Computed values

At the r2SCAN level, N21Y17Zr2 (space group P4/mmm, #123) shows a density of 5.62 g/cm3, an energy above the lowest-energy combination of other phases of 51 meV per atom, a cohesive energy per atom of 6.38 eV per atom and an electronic density of states at the Fermi level N(EF) of 0.12 per eV per atom.

When MgGeO3 (ilmenite, R-3) is measured, the density is 4.97 g/cm³. At the r²SCAN+rVV10 level, magnesium metagermanate (MgGeO3) (space group R3c, #161) shows a density of 5.12 g/cm3, an energy above the lowest-energy combination of other phases of 65 meV per atom and a cohesive energy per atom of 5.21 eV per atom.

At the r²SCAN+rVV10 level, Ac2Cl2Si (space group P-3m1, #164) shows a density of 5.85 g/cm3, an energy above the lowest-energy combination of other phases of -19 meV per atom and a cohesive energy per atom of 4.92 eV per atom.

According to r2SCAN, Ba3Tb6O11(O2) (space group P21/m) (no spin) has a density of 7.50 g/cm3.

According to r2SCAN, C8Hf4MgNb6Pb4 (space group P2/m, #10) has a density of 10.14 g/cm3, an energy above the lowest-energy combination of other phases of 52 meV per atom, a cohesive energy per atom of 6.62 eV per atom and an electronic density of states at the Fermi level N(EF) of 0.22 per eV per atom.

At the r2SCAN level, FeCo4As4 (space group I4/m) shows a density of 7.38 g/cm3, an energy above the lowest-energy combination of other phases of 136 meV per atom, a cohesive energy per atom of 3.99 eV per atom and an electronic density of states at the Fermi level N(EF) of 0.15 per eV per atom.

At the r2SCAN level, AlGe2LiN4 (space group Pc, #7) shows a density of 4.54 g/cm3, an energy above the lowest-energy combination of other phases of -13 meV per atom and a cohesive energy per atom of 4.77 eV per atom.

At the r2SCAN level, Ni3V (space group P63/mmc, #194) shows a density of 8.65 g/cm3, an energy above the lowest-energy combination of other phases of 18 meV per atom, a cohesive energy per atom of 4.86 eV per atom and an electronic density of states at the Fermi level N(EF) of 0.55 per eV per atom.

According to r2SCAN, AlAs2Cu5Pd (space group R3m, #160) has a density of 7.21 g/cm3, an energy above the lowest-energy combination of other phases of 115 meV per atom, a cohesive energy per atom of 3.78 eV per atom and an electronic density of states at the Fermi level N(EF) of 0.29 per eV per atom.

According to r²SCAN+rVV10, Cs4H4N2S (space group P4/mbm, #127) has a density of 3.28 g/cm3 and a cohesive energy per atom of 2.82 eV per atom.

According to r²SCAN+rVV10, NiAs-type VTe (space group P63/mmc) has a density of 6.58 g/cm3, an energy above the lowest-energy combination of other phases of -61 meV per atom and a cohesive energy per atom of 4.35 eV per atom.

At the r²SCAN+rVV10 level, Rb2Re3N6H (space group P63/mcm) shows a density of 8.86 g/cm3, a cohesive energy per atom of 4.81 eV per atom and an electronic density of states at the Fermi level N(EF) of 0.057 per eV per atom.

According to r2SCAN, MgSc8In22TcS48 (space group P1) has a density of 4.32 g/cm3, an energy above the lowest-energy combination of other phases of 57 meV per atom and a cohesive energy per atom of 4.03 eV per atom.

At the r2SCAN level, AcRhSi3 (space group C2/m, #12) shows a density of 7.26 g/cm3, an energy above the lowest-energy combination of other phases of 33 meV per atom, a cohesive energy per atom of 5.35 eV per atom and an electronic density of states at the Fermi level N(EF) of 0.29 per eV per atom.

According to r²SCAN+rVV10, Al2Ga2GeSb2Te (space group C2, #5) has a density of 4.79 g/cm3, an energy above the lowest-energy combination of other phases of 13 meV per atom and a cohesive energy per atom of 3.44 eV per atom.

At the r2SCAN level, Al9Ir3Sc2 (space group C2/c, #15) shows a density of 6.79 g/cm3, an energy above the lowest-energy combination of other phases of -69 meV per atom, a cohesive energy per atom of 5.31 eV per atom and an electronic density of states at the Fermi level N(EF) of 0.33 per eV per atom.